Simulation summary

formula, symmetry, system, theory, result, lab value
rooseveltite (AsBiO4), -, -, G0W0@r²SCAN (with r²SCAN's spin-orbit coupling added), calculated least direct gap by G0W0 with spin-orbit coupling 5.07 eV; calculated excess of the least direct gap over the band gap by G0W0 with spin-orbit coupling 0.14 eV, -
Re-Ni compound Re3Ni4, I4/mmm, -, r²SCAN+DMFT at 600 K with a fixed double counting, resistivity's change with a tenth of the assumed scattering rate 87 %, -
scandium titanium nitride ScTi2N2, R-3m, spin-orbit: if heavy, "phonons alone in r²SCAN, at 300 K", "phonon-limited resistivity at 300 K 38.16 μΩ cm; mean free path of electrons at 300 K in r2SCAN, with any correction for spin-orbit coupling 5.1 nm", -
HfZnAl2, P4/mmm, -, r²SCAN+rVV10, density 7.62 g/cm³; energy above competing phases -11 meV/atom; cohesive energy 4.39 eV/atom; states at Fermi level 0.24 per eV per atom, -
Ru-Sn compound RuSn, P213, temperature: 300, HSE06, lattice thermal conductivity in its best direction at 300 K by the Boltzmann equation in HSE06 7.41 W/(m K); mean lattice thermal conductivity with one isotope of each element at 300 K by the Boltzmann equation in HSE06 7.75 W/(m K); share of the heat-carrying phonons' scattering that is by four-phonon collisions at 300 K by the Boltzmann equation in HSE06 4.0 %; free path beyond which half of the heat is carried at 300 K by the Boltzmann equation in HSE06 29.3 nm; lattice thermal conductivity along a at 300 K by the Boltzmann equation in HSE06 7.41 W/(m K); lattice thermal conductivity along b at 300 K by the Boltzmann equation in HSE06 7.41 W/(m K), -
Mg2NF, I41/amd, -, "AMSET without the carriers' screening of phonons (r²SCAN's bands fitted to HSE06's, with spin-orbit coupling)", mobility of holes at 900 K by AMSET 1 cm²/(V s); peak power factor with holes at 900 K by AMSET 4.0 μW/(cm K²); Seebeck coefficient with 10¹⁹ holes per cm³ at 900 K by AMSET 574 μV/K; peak figure of merit with holes at 900 K for an assumed lattice 0.33; mobility of holes at 900 K by AMSET along the second-best axis 0.0 cm²/(V s); rate at which polar phonons scatter holes in the pure crystal at 900 K 930.5 per ps, -
LaO6RhTe, P312, temperature: 300, r²SCAN+rVV10, lattice thermal conductivity along c at 300 K by the Boltzmann equation in r2SCAN 7.01 W/(m K), -
strontium bismuth telluride Sr2Bi2Te5, P-3m1, -, r²SCAN+rVV10, calculated band gap 0.86 eV, -
CuAu2SbTe4, I-42m, -, r²SCAN+rVV10, volume 30.1 Å³ per atom, -
strontium ruthenium zinc boride SrRu2Zn2B, P4/mmm, -, "Meep, on r²SCAN", wire-grid extinction ratio at 248 nm 17.3 dB; wire-grid transmittance at 248 nm 42 %, -
alpha-Sn, Fd-3m, -, r²SCAN+rVV10, shear modulus 25 GPa; Young's modulus 64 GPa, "Sn (body-centred tetragonal, I41/amd): shear modulus 19 GPa; Sn (β (tetragonal), I41/amd): Young's modulus 44 GPa"
copper indium gallium telluride Cu2InGaTe4, I-42m, -, r2SCAN, volume 28.8 Å³ per atom, -